Computed values

Compound  Space group  System  Functional  Remark  Result
monoclinic HfO$_{2}$  P2$_{1}$/c  pair made of a substitutional sulfur impurity at the oxygen site and a substitutional niobium impurity at the hafnium site, most stable geometry for each charge state  hybrid DFT (HSE06)  not checked against measurements  lowest principal value of the elastic dipole tensor for q = +1, E$_{F}$ = E$_{VBM}$ (positive = expansive) -5.9 eV; P$_{2}$ (principal elastic dipole components ordered P$_{1}$ ≤ P$_{2}$ ≤ P$_{3}$, positive = expansive), q = +1, E$_{F}$ = E$_{VBM}$ 1.8 eV; highest principal component of the elastic dipole tensor, P$_{max}$ (charge state +1, Fermi level at the valence band maximum, positive for expansion of the host) 17.1 eV
ordered Hf$_{0.5}$Zr$_{0.5}$O$_{2}$  Pc  pair made of a substitutional lanthanum impurity at the hafnium site and a substitutional carbon impurity at the oxygen site, chemically ordered alloy, most stable configuration at every charge state  DFT (r2SCAN)  not checked against measurements  lowest principal value of the elastic dipole tensor for q = -1, E$_{F}$ = E$_{VBM}$ (positive = expansive) 15.3 eV; P$_{2}$ (principal elastic dipole components ordered P$_{1}$ ≤ P$_{2}$ ≤ P$_{3}$, positive = expansive), q = -1, E$_{F}$ = E$_{VBM}$ 20.4 eV; highest principal component of the elastic dipole tensor, P$_{max}$ (charge state -1, Fermi level at the valence band maximum, positive for expansion of the host) 33.3 eV
3C-SiC  F$\bar{4}$3m  substitutional silver impurity at the silicon site, most stable geometry for each charge state  DD-r2SCAN  the spin is unsure; not checked against measurements  lowest principal value of the elastic dipole tensor for q = -1, E$_{F}$ = E$_{VBM}$ (positive = expansive) 11.0 eV; P$_{2}$ (principal elastic dipole components ordered P$_{1}$ ≤ P$_{2}$ ≤ P$_{3}$, positive = expansive), q = -1, E$_{F}$ = E$_{VBM}$ 11.0 eV; highest principal component of the elastic dipole tensor, P$_{max}$ (charge state -1, Fermi level at the valence band maximum, positive for expansion of the host) 18.8 eV
corundum (Al$_{2}$O$_{3}$)  -  pair made of the aluminum vacancy and a substitutional chlorine impurity at the oxygen site, most stable geometry for each charge state  hybrid DFT (HSE06)  the supercell may bias an open shell's anisotropy; not checked against measurements  lowest principal value of the elastic dipole tensor for q = -1, E$_{F}$ = E$_{VBM}$ (positive = expansive) 11.0 eV; P$_{2}$ (principal elastic dipole components ordered P$_{1}$ ≤ P$_{2}$ ≤ P$_{3}$, positive = expansive), q = -1, E$_{F}$ = E$_{VBM}$ 14.4 eV; highest principal component of the elastic dipole tensor, P$_{max}$ (charge state -1, Fermi level at the valence band maximum, positive for expansion of the host) 22.6 eV